We ran PBEsol on Sc5Co4Fe (space group P4/mmm) and found that its formation energy per atom is -0.3 eV atom⁻¹. We ran PBE0+SOC on ordered Ga0.5Al0.5BSb2 (space group Pmm2) and found that its atomic volume is 23 Å³/atom. We ran LDA on ordered In0.8Al0.2Sb0.2P0.8 (space group Imm2) and found that its hole conductivity effective mass (directional harmonic mean) is 0.144 m0 and its energy relative to the composition-weighted average of In4AlSb5 and In4AlP5 in their Imm2 forms is 25.30 meV per atom. We ran PBEsol on Bi2 O6 Sn1 Zn1 (space group R3) and found that its ΘD (elastic) is 260.4 K. We ran r2SCAN-L on In4 N3 P1 (space group P3m1) and found that its electronic DOS in a window of about ±0.2 eV centered on the Fermi energy is 0.083 states/eV per atom. When Hg3 S5 Sn1 Zn1 (space group R3m) is calculated with r2SCAN, the formation energy per atom is -0.3 eV atom⁻¹. When Bi2 Ca1 O6 Pd1 (space group R3) is calculated with SevenNet-l3i5 (machine-learned potential), the formation energy per atom is -1.3 eV atom⁻¹. We ran vdW-DF3-opt1 on ordered Cd0.5Hg0.5S0.25Te0.75 (space group P3m1) and found that its formation energy per atom is -0.3 eV atom⁻¹. We ran LDA on Ag1 Ba2 O3 (space group Immm) and found that its formation energy per atom is -2.3 eV atom⁻¹. When Al2 Co3 Ge1 (space group P4/mmm) is calculated with LDA, the calculated Eg is 0.0 eV. We ran vdW-DF2 on F6 Na2 Pt1 (space group Fm-3m) and found that its atomic volume is 14 Å³/atom. We ran PBEsol on Al1 Au1 Se2 (space group P42/m) and found that its softest optical mode frequency at q = 0 (negative if unstable) is 40.70 cm⁻¹, its mean electronic dielectric constant ε∞ is 5.892, its n∞ (orientational average) is 2.427 and its birefringence Δn (ne − no) is 0.086.